FePaGe2O8 in I-4m2, tetragonal by r2SCAN+U -> n-type DOS effective mass 23 mₑ, effective density of states at the conduction band edge at 300 K 2.7e+21 per cm³, energy separation to the next conduction band of the same spin 0.00 eV, effective mass of holes 2.3 mₑ, effective hole mass for density of states calculations 6.1 mₑ, effective density of states in the valence band at 300 K 3.8e+20 per cm³
C19H14NP in P-1, triclinic by r2SCAN+rVV10 -> n-type DOS effective mass 8.0 mₑ, effective density of states at the conduction band edge at 300 K 5.7e+20 per cm³, energy separation between the two lowest conduction bands 0.09 eV, effective mass of holes 17 mₑ, effective hole mass for density of states calculations 9.2 mₑ, effective density of states in the valence band at 300 K 7.1e+20 per cm³
Ba3VO5 in P4/ncc by r2SCAN+U -> n-type DOS effective mass 3.0 mₑ, effective density of states at the conduction band edge at 300 K 1.3e+20 per cm³, energy separation to the next conduction band of the same spin 0.00 eV, effective hole mass for density of states calculations 26 mₑ, effective density of states in the valence band at 300 K 3.4e+21 per cm³, valence-band separation E_v1 − E_v2 within the VBM spin channel 0.00 eV
NaBa4Al2B8O18Br3 in P4_2nm, tetragonal by r²SCAN -> n-type DOS effective mass 0.55 mₑ, effective density of states at the conduction band edge at 300 K 1e+19 per cm³, energy separation between the two lowest conduction bands 0.34 eV, effective mass of holes 0.96 mₑ, effective hole mass for density of states calculations 5.3 mₑ, effective density of states in the valence band at 300 K 3.1e+20 per cm³